Within DFT (r2SCAN), ordered Zr₀.₇₅Ti₀.₂₅N(100) (space group I4/mmm) (4.5 Å thick layer) (remark: doubtful) is found to have a N(E) within ~0.2 eV of E_F of 0.497 states/eV per atom. K₂TeI₄ (space group I4/mmm) was studied in DFT (r2SCAN), where its V/N equals 45 Å3/atom.